Task: estimate the HSE06 result for the Au-B pair (AuSi–BSi) in Si-I (charge +1, spin 1/2, about C3v symmetry, nucleus: Si with 4 Si at 2.35 to 2.38 Å, 6.2 Å from the atom with the most spin, mean of 3 alike) (remark: sensitive to the k-mesh).
Answer: ∫(ρ↑ − ρ↓) dV over the atom's Voronoi cell 0.024 electrons, site-projected net spin of s character (PAW sphere) 0.001 electrons, p-projected spin magnetization within the atom's PAW sphere 0.010 electrons and d-projected spin magnetization within the atom's PAW sphere 0.001 electrons

Task: estimate the r²SCAN on HSE06 geometries result for the W interstitial (W_i) in 4H-SiC (4H polytype, charge +3, spin 1/2, about Cs symmetry, nucleus: Si with 3 C at 1.75 to 1.91 Å and 1 W at 2.25 Å, 2.25 Å from the atom with the most spin).
Answer: ∫(ρ↑ − ρ↓) dV over the atom's Voronoi cell -0.005 electrons

Task: estimate the HSE06 result for a vacancy of O in HfO2 [Pca21] (charge -1, spin 1/2, on the O site with 4 Hf at a mean 2.18 Å, about C1 symmetry, nucleus: Hf with 6 O at 2.08 to 2.40 Å, with the most spin) (remark: the electron may be partly the host's own).
Answer: ∫(ρ↑ − ρ↓) dV over the atom's Voronoi cell 0.228 electrons, site-projected net spin of s character (PAW sphere) 0.001 electrons, p-projected spin magnetization within the atom's PAW sphere 0.002 electrons and d-projected spin magnetization within the atom's PAW sphere 0.169 electrons

Q: What does HSE06 give for a Ga dopant on a Si site (GaSi) in beta-Si3N4 [P6_3/m, no. 176] (charge 0, spin 1/2, about Cs symmetry, nucleus: Si with 4 N at 1.69 to 1.75 Å, 4.45 Å from the atom with the most spin, mean of 2 alike)?
A: The ∫(ρ↑ − ρ↓) dV over the atom's Voronoi cell is 0.000 electrons.